First-principles data

Ta2Y2BaO9 (I4/mmm), P = 4 GPa | r2SCAN | directionally averaged hole effective mass (harmonic mean): 1.431 m_e
PbB2GeO6 (R-3) | PBEsol | directionally averaged hole effective mass (harmonic mean): 1.858 m_e
SiSbAsO7 (P6_3), P = 20 GPa | r²SCAN+rVV10 | directionally averaged hole effective mass (harmonic mean): 1.219 m_e
ZnMgO2 (R-3m), under biaxial strain of +1% in the (0001) plane | RPBE | directionally averaged hole effective mass (harmonic mean): 1.273 m_e | elastic strain energy: 1.886 meV/atom | half-trace of the in-plane stress tensor (compression negative): 3.096 GPa
WNbCsO6 (Imma), +4.5% biaxial strain in (100), no Poisson relaxation | LDA | directionally averaged hole effective mass (harmonic mean): 1.736 m_e
In2AlN3 (P3m1) | AM05 | directionally averaged hole effective mass (harmonic mean): 0.220 m_e
LaScO3 (C2/m) | PW91 | directionally averaged hole effective mass (harmonic mean): 1.681 m_e
AlB3N4 (Pmm2), P = 4.5 GPa | GFN1-xTB (tight binding) (remark: doubtful) | directionally averaged hole effective mass (harmonic mean): 1.329 m_e
PbCdO2, ultrathin sheet, under an in-plane biaxial strain of -2% | MS2 | directionally averaged hole effective mass (harmonic mean): 0.612 m_e
α-boron suboxide | PBEsol (remark: doubtful) | directionally averaged hole effective mass (harmonic mean): 0.543 m_e
Bi2Se2ICl (Pmn2_1) | r²SCAN+D3(BJ) | directionally averaged hole effective mass (harmonic mean): 0.816 m_e
WSnO5 (I4mm) | LDA (remark: doubtful) | directionally averaged hole effective mass (harmonic mean): 1.528 m_e
4H-germanium carbide | SCAN | directionally averaged hole effective mass (harmonic mean): 0.426 m_e
aluminum niobate (P-4m2) | AM05 (remark: doubtful) | directionally averaged hole effective mass (harmonic mean): 1.042 m_e
corundum-type gallium oxide, uniaxial ε_[0001] = +2%, ε_⊥ = 0 | LDA | directionally averaged hole effective mass (harmonic mean): 1.291 m_e
HfSnO3 (R-3), under biaxial strain of +3% in the (0001) plane | rev-vdW-DF2 | directionally averaged hole effective mass (harmonic mean): 0.661 m_e | elastic strain energy: 18.16 meV/atom | half-trace of the in-plane stress tensor (compression negative): 5.609 GPa